Calculations on melt-quenched amorphous Te0.54Si0.24As0.22 with r²SCAN+rVV10 (remark: a learned potential made the glass) yield a mass density of 4.653 g cm⁻³, a Young modulus of 20.012 GPa, an average coordination number of 2.737, a mean bond distance of 2.549 Å and an energy of formation from the elements of 0.043 eV per atom.
Calculations on melt-quenched amorphous Se0.5Sb0.45Ag0.05 with r²SCAN+rVV10 (remark: a learned potential made the glass) yield a c_v (harmonic, 500 K) of 0.247 J g⁻¹ K⁻¹ and a c_v (harmonic, 600 K) of 0.248 J g⁻¹ K⁻¹.
Calculations on a-Zr0.63Ti0.24Al0.13 with r2SCAN meta-GGA (remark: a learned potential made the glass) yield a c_v (harmonic, 100 K) of 0.227 J g⁻¹ K⁻¹, a c_v (harmonic, 150 K) of 0.280 J g⁻¹ K⁻¹, a c_v (harmonic, 200 K) of 0.305 J g⁻¹ K⁻¹, a c_v (harmonic, 250 K) of 0.318 J g⁻¹ K⁻¹, a c_v (harmonic, 300 K) of 0.325 J g⁻¹ K⁻¹ and a c_v (harmonic, 400 K) of 0.333 J g⁻¹ K⁻¹.
Calculations on melt-quenched amorphous Zr0.58Ta0.36Ti0.06O2.18 with r²SCAN+rVV10 (remark: a learned potential made the glass; this method failed its lab check; its conductivities tend to be low) yield an Allen–Feldman κ at 600 K of 1.04 W/mK.
Calculations on melt-quenched amorphous Se0.6Ge0.24S0.16 with r2SCAN meta-GGA (remark: a learned potential made the glass) yield a static k value of 7.172.
Calculations on melt-quenched amorphous Zr0.59Hf0.31Nb0.1O2.05 with r2SCAN meta-GGA (remark: a learned potential made the glass) yield a static k value of 23.632.
Calculations on melt-quenched amorphous silicon aluminum oxynitride (Al/(Si+Al) = 0.18, N/(N+O) = 0.23) with r²SCAN+rVV10 (remark: a learned potential made the glass) yield an average Born effective charge of Al of 2.71 e, an average Born effective charge of N of -2.03 e, an average Born effective charge of O of -1.73 e and an average Born effective charge of Si of 3.16 e.
With r²SCAN+rVV10, we obtain for melt-quenched amorphous Se0.62Te0.22Ge0.16 (remark: a learned potential made the glass) a c_v (harmonic, 100 K) of 0.204 J g⁻¹ K⁻¹, a c_v (harmonic, 150 K) of 0.238 J g⁻¹ K⁻¹, a c_v (harmonic, 200 K) of 0.254 J g⁻¹ K⁻¹, a c_v (harmonic, 250 K) of 0.263 J g⁻¹ K⁻¹, a c_v (harmonic, 300 K) of 0.268 J g⁻¹ K⁻¹ and a c_v (harmonic, 400 K) of 0.274 J g⁻¹ K⁻¹.
Calculations on melt-quenched amorphous Ta0.67Ti0.13Ge0.12Hf0.08O2.33 with r²SCAN+rVV10 (remark: a learned potential made the glass) yield a mass density of 7.01 g cm⁻³.
Calculations on melt-quenched amorphous Al0.76Ti0.24O1.62 with r²SCAN with HSE06's shift (remark: a learned potential made the glass) yield a theoretical optical gap E_opt from Tauc extrapolation of 4.358 eV and a refractive index at 633 nm of 1.876.
Calculations on melt-quenched amorphous Se0.85As0.15 with r²SCAN+rVV10 (remark: a learned potential made the glass; this method failed its lab check; its conductivities tend to be low) yield an Allen–Feldman κ at 100 K of 0.123 W/mK, an Allen–Feldman κ at 150 K of 0.129 W/mK, an Allen–Feldman κ at 200 K of 0.131 W/mK, an Allen–Feldman κ at 250 K of 0.133 W/mK, an Allen–Feldman κ at 400 K of 0.134 W/mK and an Allen–Feldman κ at 500 K of 0.135 W/mK.
With r²SCAN+rVV10, we obtain for melt-quenched amorphous Se0.55Sb0.25Ge0.1S0.1 (remark: a learned potential made the glass) a mass density of 4.67 g cm⁻³.
Calculations on melt-quenched amorphous silicon zirconium oxynitride (Zr/(Si+Zr) = 0.12, N/(N+O) = 0.78) with r²SCAN+rVV10 (remark: a learned potential made the glass) yield a minimum thermal conductivity at 300 K (Cahill-Pohl model) of 1.5 W/mK, a high-temperature limit of the Cahill-Pohl minimum thermal conductivity of 2.0 W/mK, a longitudinal sound speed c_L of 8.75 km/s and a transverse speed of sound of 4.93 km/s.
Calculations on amorphous Si37Ta33Hf30 oxide with r²SCAN+rVV10 (remark: a learned potential made the glass) yield a mass density of 5.935 g cm⁻³, a Young modulus of 84.100 GPa, a mean coordination of the cations of 5.000, a mean bond distance of 1.893 Å and an energy of formation from the elements of -3.161 eV per atom.
With r²SCAN+rVV10, we obtain for amorphous Ge49S37Se14 (remark: a learned potential made the glass) a c_v (harmonic, 500 K) of 0.414 J g⁻¹ K⁻¹ and a c_v (harmonic, 600 K) of 0.418 J g⁻¹ K⁻¹.
With r²SCAN with HSE06's shift, we obtain for melt-quenched amorphous Hf0.63Si0.37O2 (remark: a learned potential made the glass) a theoretical optical gap E_opt from Tauc extrapolation of 5.725 eV and a refractive index at 633 nm of 1.859.
With r²SCAN+rVV10, we obtain for melt-quenched amorphous Se0.56Si0.36Ge0.08 (remark: a learned potential made the glass; its conductivities tend to be high) a minimum thermal conductivity at 300 K (Cahill-Pohl model) of 0.35 W/mK, a high-temperature limit of the Cahill-Pohl minimum thermal conductivity of 0.35 W/mK, a longitudinal sound speed c_L of 2.81 km/s and a transverse speed of sound of 1.58 km/s.
With r²SCAN+rVV10, we obtain for melt-quenched amorphous Se0.89As0.11 (remark: a learned potential made the glass) a c_v (harmonic, 500 K) of 0.312 J g⁻¹ K⁻¹ and a c_v (harmonic, 600 K) of 0.314 J g⁻¹ K⁻¹.
Calculations on melt-quenched amorphous La0.95Zr0.05O1.52 with r²SCAN+rVV10 (remark: a learned potential made the glass; this method failed its lab check; its conductivities tend to be low) yield an Allen–Feldman κ at 600 K of 0.787 W/mK.
With r2SCAN meta-GGA, we obtain for a-Ni0.5W0.28B0.22 (remark: a learned potential made the glass) an electrical resistivity at 300 K from the Kubo-Greenwood formula of 157 micro-ohm cm.
Calculations on melt-quenched amorphous Ti0.67Ge0.33O2 with r²SCAN+rVV10 (remark: a learned potential made the glass) yield a c_v (harmonic, 500 K) of 0.737 J g⁻¹ K⁻¹ and a c_v (harmonic, 600 K) of 0.768 J g⁻¹ K⁻¹.
With r²SCAN+rVV10, we obtain for melt-quenched amorphous As0.3Te0.26Si0.24Se0.2 (remark: a learned potential made the glass) an optical dielectric constant of 8.88 and an ε_static of 11.7.
With HSE06 hybrid DFT, we obtain for Ga on In's site in amorphous In2O3 (mean over sites) (remark: this method failed its lab check; a learned potential made the glass; the carrier often lies away from the defect) an ε(+1/0) − E_v of 0.63 eV and a donor ionization energy (+1/0) of 1.49 eV.
With r2SCAN meta-GGA, we obtain for melt-quenched amorphous Si0.56Al0.32Sr0.12O1.72 (remark: a learned potential made the glass) a form. energy of -3.048 eV per atom.
With r²SCAN+rVV10, we obtain for melt-quenched amorphous La0.6Al0.21Hf0.19O1.59 (remark: a learned potential made the glass) an average Born effective charge of Al of 2.71 e, an average Born effective charge of Hf of 4.68 e, an average Born effective charge of La of 4.08 e and an average Born effective charge of O of -2.44 e.
With r²SCAN+rVV10, we obtain for SiZnOx glass (Si:Zn = 63:37) (remark: a learned potential made the glass; this method failed its lab check; its conductivities tend to be low) a harmonic Allen-Feldman heat conductivity at 300 K of 0.738 W/mK and a thermal diffusivity D at T = 300 K of 0.376 mm²/s.
With r2SCAN meta-GGA, we obtain for amorphous Zn57Sn19Ga12In12 oxide (remark: a learned potential made the glass) a static k value of 14.771.
With r2SCAN meta-GGA, we obtain for a-Fe0.71B0.21Ta0.08 (remark: a learned potential made the glass; this method failed its lab check) a κ_ph at 300 K of 0.69 W/mK.
With r²SCAN+rVV10, we obtain for melt-quenched amorphous Si0.56Al0.32Zr0.12O1.84 (remark: a learned potential made the glass) a c_v (harmonic, 500 K) of 0.885 J g⁻¹ K⁻¹ and a c_v (harmonic, 600 K) of 0.938 J g⁻¹ K⁻¹.
Calculations on melt-quenched amorphous silicon yttrium aluminum barium oxynitride (Y/(Si+Y+Al+Ba) = 0.23, Al/(Si+Y+Al+Ba) = 0.18, Ba/(Si+Y+Al+Ba) = 0.07, N/(N+O) = 0.33) with r²SCAN+rVV10 (remark: a learned potential made the glass) yield a mass density of 3.680 g cm⁻³, a Young modulus of 116.408 GPa, a mean coordination of the cations of 4.888, a mean bond distance of 2.055 Å and an energy of formation from the elements of -2.591 eV per atom.
Calculations on amorphous P5Se51S44 with r²SCAN+rVV10 (remark: a learned potential made the glass; this method failed its lab check; its conductivities tend to be low) yield an Allen–Feldman κ at 600 K of 0.128 W/mK.
Calculations on melt-quenched amorphous In0.38Zn0.35Ga0.27Ox with r²SCAN+rVV10 (remark: a learned potential made the glass) yield a mass density of 6.043 g cm⁻³, a Young modulus of 99.148 GPa, a mean coordination of the cations of 4.795, a mean bond distance of 2.034 Å and an energy of formation from the elements of -1.770 eV per atom.